DFT results

Q: What does rev-vdW-DF2 give for the neutral point defect Cu_i in TaMo3S3Se5 [No. 156] (cell size N_atoms = 36)?
A: The density of states within about 0.4 eV of the Fermi energy is 0.221 states/eV per atom.

Q: What does DFT-PBEsol give for the point defect Ni_Pt (site 1 of 3) in Pt3Si [No. 12] (substitution level 1/24)?
A: The density of states within about 0.4 eV of the Fermi energy is 0.352 states/eV per atom.

Q: What does DFT-r2SCAN give for a neutral Ti-on-Ta antisite (next to 12 Co, 2 Ta and 2 Ti) in TiTa2NbCo8 [Pmm2] (24-atom cell) (remark: doubtful)?
A: The density of states within about 0.4 eV of the Fermi energy is 1.077 states/eV per atom, the spin polarization P close to the Fermi level is -4.07 %, the total spin magnetic moment of the cell is 22.1 μB and the max. atomic spin moment m_s is 1.578 μB.

Q: What does DFT-r2SCAN give for the neutral point defect Vac_Zn (9-fold site) in Y3Zn4Al7 [No. 2] (cell size N_atoms = 28)?
A: The density of states within about 0.4 eV of the Fermi energy is 0.372 states/eV per atom.

Q: What does DFT (LDA) give for TaMoS4 [No. 160]?
A: The density of states within about 0.4 eV of the Fermi energy is 0.348 states/eV per atom.

Task: estimate the HSE12 result for a neutral Ti-on-Co antisite in Ti7Co3 [P63mc] (40-atom cell).
Answer: density of states within about 0.4 eV of the Fermi energy 0.613 states/eV per atom

Task: estimate the r²SCAN+SOC result for S substituting for P in Pd7SnP2Te2 [I4/mmm] (25% S).
Answer: density of states within about 0.4 eV of the Fermi energy 0.418 states/eV per atom

Q: What does DFT-r2SCAN give for the point defect Sn_Al (10-fold site) in Zr2Al3 [No. 43] (substitution level 1/18)?
A: The density of states within about 0.4 eV of the Fermi energy is 0.482 states/eV per atom.

Q: What does WC give for HfZr12Al3 [No. 123]?
A: The density of states within about 0.4 eV of the Fermi energy is 1.091 states/eV per atom.

Task: estimate the TASK result for Au substituting for Pd in CaPdPtGe2 [I-4m2] (1 in 5).
Answer: density of states within about 0.4 eV of the Fermi energy 0.387 states/eV per atom

Q: What does DFT-HSE06 give for a neutral C vacancy (site 1 of 3) in Ti6Cr2C3N5 [P1] (32-atom cell)?
A: The density of states within about 0.4 eV of the Fermi energy is 0.218 states/eV per atom, the spin polarization P close to the Fermi level is -16.69 %, the total spin magnetic moment of the cell is 9.461 μB and the max. atomic spin moment m_s is 2.729 μB.

Q: What does HISS give for AuAg3In8 [Pm-3m]?
A: The density of states within about 0.4 eV of the Fermi energy is 0.302 states/eV per atom.

Q: What does DFT-r2SCAN give for the point defect Al_Ge in Sr2Zn2GeSn [No. 187] (substitution level 1/4)?
A: The density of states within about 0.4 eV of the Fermi energy is 0.263 states/eV per atom.

Q: What does DFT-r2SCAN give for O substituting for P (site 2 of 6) in GaB5P6 [P3m1] (5.56% O)?
A: The density of states within about 0.4 eV of the Fermi energy is 0.061 states/eV per atom.

Task: estimate the DFT-HSE06 result for the neutral point defect Vac_Zn (4-fold site) in Zr2Zn3 [No. 127] (cell size N_atoms = 30).
Answer: density of states within about 0.4 eV of the Fermi energy 0.341 states/eV per atom

Q: What does DFT-PBEsol give for In2Ga2STe5 [Cm]?
A: The density of states within about 0.4 eV of the Fermi energy is 0.102 states/eV per atom.

Task: estimate the GFN1-xTB (tight binding) result for Ti2S3 [R-3] (remark: doubtful: it relaxed to a cell whose proportions differ from the given one's by over 8%).
Answer: density of states within about 0.4 eV of the Fermi energy 2.687 states/eV per atom

Q: What does DFT-HSE06 give for Te substituting for Br in WOBr2I2 [C2/m] (1 in 10)?
A: The density of states within about 0.4 eV of the Fermi energy is 0.233 states/eV per atom.

Q: What does vdW-DF3-opt2 give for the neutral point defect Nb_Ru (site 2 of 2) in Nb5Ru3 [No. 123] (cell size N_atoms = 32)?
A: The density of states within about 0.4 eV of the Fermi energy is 1.005 states/eV per atom.

Q: What does DFT-r2SCAN give for the neutral point defect Vac_Ca in Sr2CaIr [No. 62] (cell size N_atoms = 32)?
A: The density of states within about 0.4 eV of the Fermi energy is 0.489 states/eV per atom.

Q: What does DFT-r2SCAN give for the point defect Cu_Ir in MnFeIrAl [No. 160] (substitution level 1/8) (remark: doubtful: the cells may be in different spin or electronic states, so their differences needn't come from the stated change)?
A: The density of states within about 0.4 eV of the Fermi energy is 0.581 states/eV per atom, the spin polarization P close to the Fermi level is -8.76 %, the total spin magnetic moment of the cell is 3.913 μB and the max. atomic spin moment m_s is 3.576 μB.

Task: estimate the TM result for Heusler TiNi2Sn.
Answer: density of states within about 0.4 eV of the Fermi energy 0.645 states/eV per atom

Task: estimate the DFT-PBEsol result for Zr substituting for Y in YScAg4 [P4/mmm] (1 in 4).
Answer: density of states within about 0.4 eV of the Fermi energy 0.427 states/eV per atom

Task: estimate the rev-vdW-DF2 result for the neutral point defect Vac_Hf in Hf2NbTe2 [No. 139] (cell size N_atoms = 25).
Answer: density of states within about 0.4 eV of the Fermi energy 0.608 states/eV per atom